Computed values

| compound | space group | method | result |
|---|---|---|---|
| K₄P₄O₁₂·2H₂O | #2 | r²SCAN | number of electrons in occupied 2p states per O atom 5.0; DOS-weighted average of E − E_VBM over occupied O 2p states -2.44 eV |
| NiGe14Si17 | Pm | r²SCAN | number of electrons in occupied 3p states per Si atom 2.7; centroid of the occupied Si 3p PDOS (E_F = 0) -3.95 eV |
| Sr₂Pd₄CuGe₃ | #115 | r²SCAN | number of electrons in occupied 4p states per Ge atom 3.1; centroid of the occupied Ge 4p PDOS (E_F = 0) -3.01 eV |
| Sc₂Cu₂In | #136 | r²SCAN | number of electrons in occupied 3d states per Sc atom 1.9; centroid of the occupied Sc 3d PDOS (E_F = 0) -1.80 eV; number of electrons in occupied 3d states per Cu atom 9.7; centroid of the occupied Cu 3d PDOS (E_F = 0) -3.40 eV; number of electrons in occupied 5s states per In atom 1.2; centroid of the occupied In 5s PDOS (E_F = 0) -5.84 eV |